Simulation summary

Within r²SCAN, Al1 Co1 Hf1 Ru1 [F-43m] is found to have an enthalpy of formation of -0.7 eV/atom.
Within GGA-PBEsol, Ba1 Cd1 Ni2 [R-3m] is found to have an enthalpy of formation of 0.0 eV/atom.
In2 Pd1 Rh1 [P4/mmm] was studied in r²SCAN, where its enthalpy of formation equals -0.5 eV/atom.
CaAl2C2 [P-3m1] was studied in LDA, where its enthalpy of formation equals -0.3 eV/atom.